Simulation summary

| Compound | Symmetry | System | Method | Remark | ΔEf [eV/atom] |
|---|---|---|---|---|---|
| TaCr5N6 | Cm | spins ferromagnetic | DFT-PBE | - | -0.55 |
| Co3 Ir1 Si4 | No. 146 | - | PET-OMat-S (machine-learned potential) | - | -0.59 |
| ordered Al0.4Sc0.6N | No. 12 | - | WC | doubtful: it includes the strain energy of another functional's geometry | -1.70 |
| ordered HfS0.5Se1.5 | No. 156 | - | rVV10 | doubtful: it includes the strain energy of another functional's geometry | -1.40 |
| ordered PbS0.5Se0.5 | No. 166 | - | DFT (LDA) | doubtful: it includes the strain energy of another functional's geometry | -0.57 |
| Si4 Ti2 V1 Zr1 | No. 25 | - | DFT-r2SCAN | - | -0.46 |
| ordered Mg0.5Zn0.5O | No. 160 | - | DFT-PBEsol | - | -2.05 |
| B3 Ga1 N2 P2 | No. 11 | - | r2SCAN+rVV10 | doubtful: it includes the strain energy of another functional's geometry | -0.15 |
| Cu1 K4 P2 | No. 166 | - | DFT-PBEsol | - | -0.25 |
| PbTi2HfO6 | P4/mmm | - | rSCAN | doubtful: it includes the strain energy of another functional's geometry | -2.63 |
| ordered PtS0.75Se1.25 | No. 156 | - | optB88-vdW | - | -0.43 |
| B1 C2 Nb1 | No. 160 | - | MACE-MPA-0 (machine-learned potential) | doubtful: it relaxed to a cell whose proportions differ from the given one's by over 8% | 0.58 |
| In1 La1 Rh1 | No. 189 | - | PW91 | doubtful: it includes the strain energy of another functional's geometry | -0.72 |
| C1 Ir1 | No. 62 | - | DFT-PBE | doubtful: it includes the strain energy of another functional's geometry | 0.73 |
| C1 Cr1 Hf1 N1 | No. 160 | - | SevenNet-l3i5 (machine-learned potential) | not the ground state | -0.71 |
| Ga2 In2 S2 Se1 Te1 | No. 157 | - | PET-MAD-S 1.6+D3(BJ) (machine-learned potential) | - | -0.61 |
| Cd1 Gd1 Hg1 Pt1 | No. 216 | - | DFT-PBE | - | -0.57 |
| Ag2IBr | Imm2 | - | DFT (LDA) | doubtful: it includes the strain energy of another functional's geometry | -0.36 |
| ordered Zr0.5Ti0.5C | No. 59 | - | rSCAN | doubtful: it includes the strain energy of another functional's geometry | -0.80 |
| Bi2 Ga1 O6 Sc1 | No. 146 | - | RPBE | doubtful: it includes the strain energy of another functional's geometry | -1.75 |
| HfTiNbN3 | Imm2 | - | PET-MAD-S 1.6 (machine-learned potential) | - | -1.69 |
| Bi4 Li12 O11 S1 | No. 38 | - | DFT-r2SCAN | doubtful: it includes the strain energy of another functional's geometry | -1.54 |
| C8 Hf1 Si7 | No. 156 | - | DFT-PBE | doubtful: it includes the strain energy of another functional's geometry | -0.18 |
| ordered In0.8Ga0.2P | No. 44 | - | DFT-PBEsol | - | -0.23 |